crystal	space group	system	method	remark	result
c-boron monoarsenide	-	P(i) center, charge -1, defect conc. 1E20 cm-3, w/o free-carrier scattering	HSE06 (partly with r²SCAN force constants) + T-matrix and Boltzmann transport	the same calculation in r2SCAN missed its lab check on dopants that give free carriers; from a small supercell, whose images affect the defect strongly	average inverse phonon lifetime due to defects at 1.5 THz 0.36 ns⁻¹; average inverse phonon lifetime due to defects at 2 THz 1.4 ns⁻¹; average inverse phonon lifetime due to defects at 3 THz 15 ns⁻¹; average inverse phonon lifetime due to defects at 4 THz 110 ns⁻¹; average inverse phonon lifetime due to defects at 6 THz 80 ns⁻¹; average inverse phonon lifetime due to defects at 8 THz 78 ns⁻¹
β-carborundum	-	Bi(C) center, charge +1, defect conc. 1E20 cm-3, w/o free-carrier scattering	r²SCAN + T-matrix and Boltzmann transport	this method missed its lab check on dopants that give free carriers; the defect's scattering is probably a little low	average inverse phonon lifetime due to defects at 2 THz 9.2 ns⁻¹; average inverse phonon lifetime due to defects at 3 THz 970 ns⁻¹; average inverse phonon lifetime due to defects at 4 THz 140 ns⁻¹; average inverse phonon lifetime due to defects at 6 THz 53 ns⁻¹; average inverse phonon lifetime due to defects at 8 THz 120 ns⁻¹; average inverse phonon lifetime due to defects at 12 THz 120 ns⁻¹
magnesium monoxide	Fm-3m	As(O) center, charge -1, defect conc. 1E20 cm-3, w/o free-carrier scattering	PBEsol (partly with r²SCAN force constants) + T-matrix and Boltzmann transport	the same calculation in r2SCAN missed its lab check on dopants that give free carriers; the defect's scattering is probably a little low	average inverse phonon lifetime due to defects at 2 THz 1.1 ns⁻¹; average inverse phonon lifetime due to defects at 3 THz 7.5 ns⁻¹; average inverse phonon lifetime due to defects at 4 THz 86 ns⁻¹; average inverse phonon lifetime due to defects at 6 THz 350 ns⁻¹; average inverse phonon lifetime due to defects at 8 THz 180 ns⁻¹; average inverse phonon lifetime due to defects at 12 THz 280 ns⁻¹
cubic diamond (carbon)	-	O(C) center, charge +2, defect conc. 1E20 cm-3, w/o free-carrier scattering	r²SCAN + T-matrix and Boltzmann transport	this method missed its lab check on dopants that give free carriers	average inverse phonon lifetime due to defects at 4 THz 2.1 ns⁻¹; average inverse phonon lifetime due to defects at 6 THz 26 ns⁻¹; average inverse phonon lifetime due to defects at 8 THz 630 ns⁻¹; average inverse phonon lifetime due to defects at 12 THz 51 ns⁻¹; average inverse phonon lifetime due to defects at 16 THz 74 ns⁻¹; average inverse phonon lifetime due to defects at 24 THz 77 ns⁻¹
zinc blende boron monophosphide	F-43m	V_B, charge -3, defect conc. 1E20 cm-3, w/o free-carrier scattering	PBEsol (partly with r²SCAN force constants) + T-matrix and Boltzmann transport	the same calculation in r2SCAN missed its lab check on dopants that give free carriers; from a small supercell, whose images affect the defect strongly; a lower structure may have been missed; this charge state may not be the stable one	average inverse phonon lifetime due to defects at 1.5 THz 0.20 ns⁻¹; average inverse phonon lifetime due to defects at 2 THz 0.65 ns⁻¹; average inverse phonon lifetime due to defects at 3 THz 3.7 ns⁻¹; average inverse phonon lifetime due to defects at 4 THz 15 ns⁻¹; average inverse phonon lifetime due to defects at 6 THz 240 ns⁻¹; average inverse phonon lifetime due to defects at 8 THz 170 ns⁻¹
α-gallia	-	P(Ga) center, 1 × 10²⁰ neutral defects per cubic centimeter	PBEsol (partly with r²SCAN force constants) + T-matrix and Boltzmann transport	the same calculation in r2SCAN missed its lab check	average inverse phonon lifetime due to defects at 1.5 THz 1.5 ns⁻¹; average inverse phonon lifetime due to defects at 2 THz 5.2 ns⁻¹; average inverse phonon lifetime due to defects at 3 THz 63 ns⁻¹; average inverse phonon lifetime due to defects at 4 THz 84 ns⁻¹; average inverse phonon lifetime due to defects at 6 THz 93 ns⁻¹; average inverse phonon lifetime due to defects at 8 THz 110 ns⁻¹
c-elemental silicon	-	Pb(Si) center, 1 × 10²⁰ neutral defects per cubic centimeter	r²SCAN + T-matrix and Boltzmann transport	this method missed its lab check	average inverse phonon lifetime due to defects at 1 THz 1.9 ns⁻¹; average inverse phonon lifetime due to defects at 1.5 THz 31 ns⁻¹; average inverse phonon lifetime due to defects at 2 THz 890 ns⁻¹; average inverse phonon lifetime due to defects at 3 THz 48 ns⁻¹; average inverse phonon lifetime due to defects at 4 THz 71 ns⁻¹; average inverse phonon lifetime due to defects at 6 THz 89 ns⁻¹
zinc blende boron nitride	-	C(B) center, neutral charge state, 1 unpaired electron, defect concentration 1 × 10²⁰ cm⁻³	r²SCAN + T-matrix and Boltzmann transport	this method missed its lab check; leaves out scattering by the defect's spin or reorientation	average inverse phonon lifetime due to defects at 3 THz 0.040 ns⁻¹; average inverse phonon lifetime due to defects at 4 THz 0.13 ns⁻¹; average inverse phonon lifetime due to defects at 6 THz 0.76 ns⁻¹; average inverse phonon lifetime due to defects at 8 THz 3.0 ns⁻¹; average inverse phonon lifetime due to defects at 12 THz 29 ns⁻¹; average inverse phonon lifetime due to defects at 16 THz 67 ns⁻¹